First-principles data

Calculations on MnAlTe in F-43m (on the lattice of MnRhTe) with GGA-PBEsol yield a DOS within ~0.2 eV of EF of 0.946 states/eV per atom, a ⟨vF⟩ of 3.662 10⁵ m/s, a near-EF spin polarization of -50.78 % and a largest local magnetic moment (spin contribution) of 3.107 Bohr magnetons.
Calculations on face-centered cubic gold (ε = +3% along [110], all other strain components zero) with GGA-PBEsol yield a DOS within ~0.2 eV of EF of 0.290 states/eV per atom, a ⟨vF⟩ of 13.23 10⁵ m/s, a free-carrier plasma energy averaged over all directions of 8.802 eV, a bulk resistivity × MFP, directional mean of 8.535 10⁻¹⁶ Ω m² and a σ (uniaxial, tension positive) of 5.681 GPa. In experiments on unstrained Au (Fm-3m), the plasma energy is 9.02 eV (Drude fit to measurements, epsilon infinity taken as 1).
With r²SCAN+SOC, we obtain for orthorhombic TiZr2Pt in Ama2 a DOS within ~0.2 eV of EF of 1.096 states/eV per atom.
With HSE, we obtain for tetragonal Mo2Ag2Cu in I4mm (under 8 GPa pressure) a DOS within ~0.2 eV of EF of 0.517 states/eV per atom.
With r²SCAN+D3(BJ), we obtain for tetragonal Al4BiSb3 in I4mm a DOS within ~0.2 eV of EF of 0.136 states/eV per atom.
With r²SCAN+SOC, we obtain for tetragonal HfAgPtZn in I-4m2 (at the lattice parameters of HfRhPtZn) a DOS within ~0.2 eV of EF of 0.468 states/eV per atom and a ⟨vF⟩ of 4.146 10⁵ m/s.
With HSEsol, we obtain for cubic Si4C3Ge in P-43m (under 3 GPa pressure) a DOS within ~0.2 eV of EF of 0.067 states/eV per atom.
Calculations on monoclinic ordered Ti2As0.5Sb0.5Bi in P2/m with rev-vdW-DF2 yield a DOS within ~0.2 eV of EF of 0.711 states/eV per atom.
With vdW-DF3-opt2, we obtain for cubic CaAuCu4 in F-43m a DOS within ~0.2 eV of EF of 0.479 states/eV per atom.
With r²SCAN, we obtain for tetragonal Au4GeBi2S in I-42m (at the lattice parameters of In4GeBi2S) a DOS within ~0.2 eV of EF of 0.683 states/eV per atom.
With GGA-PBEsol, we obtain for trigonal VWSi2C4 in P3m1 a DOS within ~0.2 eV of EF of 0.330 states/eV per atom, a polycrystalline shear modulus in the Voigt-Reuss-Hill approximation of 98.01 GPa, a Hill-averaged Young's modulus of 257.5 GPa, a C11 of 390.1 GPa, a C12 of 137.5 GPa and a C13 of 145.3 GPa.
With r²SCAN+rVV10, we obtain for trigonal MnNi3Ga2 in P-3m1 (+1.5% biaxial strain in (0001), no Poisson relaxation) a DOS within ~0.2 eV of EF of 0.598 states/eV per atom, a near-EF spin polarization of -30.46 %, a largest local magnetic moment (spin contribution) of 3.834 Bohr magnetons, an energy relative to the unstrained structure of 6.825 meV/atom and a mean in-plane stress (negative in compression) of 5.824 GPa.
With AM05, we obtain for monoclinic La2AuCu in Pm a DOS within ~0.2 eV of EF of 0.875 states/eV per atom, a ⟨vF⟩ of 2.870 10⁵ m/s, a free-carrier plasma energy averaged over all directions of 3.214 eV and a bulk resistivity × MFP, directional mean of 17.91 10⁻¹⁶ Ω m².
Calculations on tetragonal Mn4Al3Si in P4/mmm (+2.25% (001) biaxial strain) with GGA-PBEsol yield a DOS within ~0.2 eV of EF of 0.866 states/eV per atom, a near-EF spin polarization of -76.08 %, a largest local magnetic moment (spin contribution) of 1.959 Bohr magnetons, an energy relative to the unstrained structure of 4.185 meV/atom and a mean in-plane stress (negative in compression) of 2.604 GPa.
Calculations on cubic Pt6AuBi in Fm-3m with GGA-PBEsol yield a DOS within ~0.2 eV of EF of 0.855 states/eV per atom, a polycrystalline shear modulus in the Voigt-Reuss-Hill approximation of 41.91 GPa, a Hill-averaged Young's modulus of 118.3 GPa, a C11 of 258.6 GPa, a C12 of 207.2 GPa and a C44 of 58.21 GPa.
With GGA-PBEsol, we obtain for cubic Laves phase NbCo2 (ε = +3% along [111], all other strain components zero) a DOS within ~0.2 eV of EF of 1.635 states/eV per atom, an energy relative to the unstrained structure of 14.80 meV/atom and a σ (uniaxial, tension positive) of 12.14 GPa.
Calculations on CrB-type YSi in Cmcm (+1.6% uniaxial strain along [100]) with GGA-PBEsol yield a DOS within ~0.2 eV of EF of 0.519 states/eV per atom, a ⟨vF⟩ of 4.398 10⁵ m/s, an energy relative to the unstrained structure of 2.324 meV/atom and a σ (uniaxial, tension positive) of 2.247 GPa.
With r²SCAN+D3(BJ), we obtain for Ba2TaO4 in I4/mmm (at 4 GPa) a DOS within ~0.2 eV of EF of 0.286 states/eV per atom.
With GGA-PBEsol, we obtain for tetragonal La2NiC2 in I4/mmm a DOS within ~0.2 eV of EF of 1.058 states/eV per atom, a polycrystalline shear modulus in the Voigt-Reuss-Hill approximation of 35.40 GPa, a Hill-averaged Young's modulus of 94.94 GPa, a C11 of 153.6 GPa, a C12 of 94.31 GPa and a C13 of 52.56 GPa.
With HSE12s, we obtain for YAu2Cd in Fm-3m a DOS within ~0.2 eV of EF of 0.462 states/eV per atom and a ⟨vF⟩ of 8.506 10⁵ m/s.
Calculations on monoclinic ordered Hf0.5Zr0.5MoSi in Cm (at the lattice parameters of HfZrTa2Si2) with HSE yield a DOS within ~0.2 eV of EF of 0.405 states/eV per atom.
Calculations on hexagonal SrCd2Al3 in P6/mmm with HSE yield a DOS within ~0.2 eV of EF of 0.418 states/eV per atom.
With optB88-vdW, we obtain for tetragonal HfTiMoPd in P4mm a DOS within ~0.2 eV of EF of 0.659 states/eV per atom and a ⟨vF⟩ of 3.569 10⁵ m/s.
Calculations on ZrMoSe3Te in P3m1 (+1% biaxial strain in the (0001) plane) with TPSS yield a DOS within ~0.2 eV of EF of 0.383 states/eV per atom.
Calculations on tetragonal CaRh2GaSi in I4mm with HSE yield a DOS within ~0.2 eV of EF of 0.313 states/eV per atom, a polycrystalline shear modulus in the Voigt-Reuss-Hill approximation of 59.93 GPa, a Hill-averaged Young's modulus of 152.7 GPa, a C11 of 196.1 GPa, a C12 of 89.35 GPa and a C13 of 73.94 GPa.
Calculations on tetragonal TiMoAu in P4/nmm with r²SCAN yield a DOS within ~0.2 eV of EF of 0.484 states/eV per atom, a free-carrier plasma energy averaged over all directions of 4.187 eV, an in-plane Drude plasma frequency of 4.428 eV, a Drude plasma frequency for light polarized along c of 3.657 eV, a bulk resistivity × MFP, directional mean of 13.86 10⁻¹⁶ Ω m² and a basal-plane ρλ of 12.79 10⁻¹⁶ Ω m².
Calculations on hexagonal BaCdSn in P6_3mc with WC yield a DOS within ~0.2 eV of EF of 0.079 states/eV per atom, a polycrystalline shear modulus in the Voigt-Reuss-Hill approximation of 24.76 GPa, a Hill-averaged Young's modulus of 61.45 GPa, a C11 of 88.10 GPa, a C12 of 34.87 GPa and a C13 of 30.14 GPa.
Calculations on tetragonal V2Mn3 in I4/mmm (at the lattice parameters of V2Ru3) with r²SCAN (remark: doubtful) yield a DOS within ~0.2 eV of EF of 0.721 states/eV per atom, a near-EF spin polarization of -23.18 % and a largest local magnetic moment (spin contribution) of 3.318 Bohr magnetons.
With GGA-PBEsol, we obtain for orthorhombic WPdPt in Cmcm (+1.2% (100) biaxial strain) a DOS within ~0.2 eV of EF of 0.616 states/eV per atom, an energy relative to the unstrained structure of 7.789 meV/atom and a mean in-plane stress (negative in compression) of 6.827 GPa.
Calculations on Ag5Pt in Cmmm with r²SCAN yield a DOS within ~0.2 eV of EF of 0.248 states/eV per atom.
Calculations on tetragonal WAl3 in P4/mmm with HISS (remark: doubtful) yield a DOS within ~0.2 eV of EF of 0.284 states/eV per atom and a ⟨vF⟩ of 7.651 10⁵ m/s.
With r²SCAN+SOC, we obtain for orthorhombic TaNb4Mo in Cmmm ([100] axis strained uniaxially by +2%) a DOS within ~0.2 eV of EF of 1.174 states/eV per atom.